DFT results

At the harmonic transition-state theory on r2SCAN+rVV10//rev-vdW-DF2 level, MoO$_2$Cl$_2$* dissociation to MoOCl$_2$* + O* on H/Mo(321) with 10.8 H atoms/nm² (1.11 nm² of surface per periodic cell) (remark: the same calculation in rev-vdW-DF2 missed its lab check on clean surfaces' barriers; a pose with a barely broken bond is lower; an adsorbed state may be short-lived; it may split as it lands; the layer rearranges into a higher form than its reference, and a lower one may exist; may be too fast, as any rise to the separated fragments isn't counted) shows a log10 of the forward rate constant in s⁻¹ (200 °C) of 8.3, a log10 of the forward rate constant in s⁻¹ (300 °C) of 9.2 and a log10 of the forward rate constant in s⁻¹ (400 °C) of 9.8.

At the harmonic transition-state theory on rev-vdW-DF2 level, the reaction BHOH* → BH* + OH* on Ru(0001) (remark: this method missed its lab check on barriers; a bond is so stretched that an adsorbate may be little more than its pieces) shows a log10 of the forward rate constant in s⁻¹ (200 °C) of -5.6, a log10 of the forward rate constant in s⁻¹ (300 °C) of -2.5 and a log10 of the forward rate constant in s⁻¹ (400 °C) of -0.3.

At the harmonic transition-state theory on r2SCAN+rVV10//rev-vdW-DF2 level, Rh(CO)$_4$* → Rh(CO)$_3$* + CO* on Rh(111) precovered with 4.0 O atoms/nm² (1.01 nm² of surface per periodic cell) (remark: the same calculation in rev-vdW-DF2 missed its lab check on clean surfaces' barriers; a ligand is bound by another atom than usual; the layer rearranges into a higher form than its reference, and a lower one may exist; the search may have missed a lower arrangement of the layer; the slab's lower magnetic state isn't used) shows a log10 of the forward rate constant in s⁻¹ (200 °C) of 11.0, a log10 of the forward rate constant in s⁻¹ (300 °C) of 11.3 and a log10 of the forward rate constant in s⁻¹ (400 °C) of 11.6.

According to harmonic transition-state theory on r2SCAN+rVV10//rev-vdW-DF2, the step in which adsorbed IrCl(CO)3 and adsorbed AlCl3 react to give adsorbed Ir(CO)3 and adsorbed AlCl4 on Al/Ir-terminated IrAl(110) (remark: the same calculation in rev-vdW-DF2 missed its lab check on barriers; only an estimate, as no saddle converged; further bonds break past the saddle) has a log10 of the forward rate constant in s⁻¹ (200 °C, per site at unit coverages) of 10.2, a log10 of the forward rate constant in s⁻¹ (300 °C, per site at unit coverages) of 10.7, a log10 of the forward rate constant in s⁻¹ (400 °C, per site at unit coverages) of 11.0 and a log10 of the backward rate constant in s⁻¹ (300 °C, per site at unit coverages) of 9.8.

According to harmonic transition-state theory on r2SCAN+rVV10//rev-vdW-DF2, the reaction Ir(EtCp)(cod)* → Ir(cyclo[C(CHCH3)CHCHCHCH])(cod)* + H* on Ir(111) (cod: 1,5-cyclooctadiene) (remark: the same calculation in rev-vdW-DF2 missed its lab check on barriers) has a log10 of the forward rate constant in s⁻¹ (200 °C) of 10.0, a log10 of the forward rate constant in s⁻¹ (300 °C) of 10.4, a log10 of the forward rate constant in s⁻¹ (400 °C) of 10.7, a log10 of the backward rate constant in s⁻¹ (300 °C, per site at unit coverages) of -18.4 and a log10 of the reaction probability per collision from the gas (300 °C) of 0.0.